rhombohedral ZnMnTeSe (R3m) / r²SCAN+rVV10 / constant-volume specific heat capacity at 298 K: 0.292 J/(g K)
rhombohedral Y3In3HfSe8 (R-3m) / r²SCAN+rVV10 / constant-volume specific heat capacity at 298 K: 0.255 J/(g K)
triclinic BiMn(BO3)2 (P-1) / r²SCAN+U / constant-volume specific heat capacity at 298 K: 0.427 J/(g K)
monoclinic Ag2CdSiSe3S (Cm) / r²SCAN+rVV10 / constant-volume specific heat capacity at 298 K: 0.296 J/(g K)
tetragonal Cu2ZnTiS4 (I-42m) / r2SCAN / constant-volume specific heat capacity at 298 K: 0.486 J/(g K)
tetragonal BaHI (P4/nmm) / r²SCAN+rVV10 / constant-volume specific heat capacity at 298 K: 0.221 J/(g K)
triclinic Ba3Sb2O6 (P-1) / r2SCAN / constant-volume specific heat capacity at 298 K: 0.313 J/(g K)
BiAl2SbO8 (Cmmm) / r2SCAN / constant-volume specific heat capacity at 298 K: 0.412 J/(g K)
rhombohedral ScCl3 (R-3) / r²SCAN+rVV10 / constant-volume specific heat capacity at 298 K: 0.606 J/(g K)
monoclinic Sr2Cu(BO3)2 (P2_1/c) / r2SCAN / constant-volume specific heat capacity at 298 K: 0.525 J/(g K)
CoAl2Cr3S8 (R3m) / r2SCAN / constant-volume specific heat capacity at 298 K: 0.575 J/(g K)
tetragonal CoGa2Se4 (I-4) / r2SCAN / constant-volume specific heat capacity at 298 K: 0.319 J/(g K)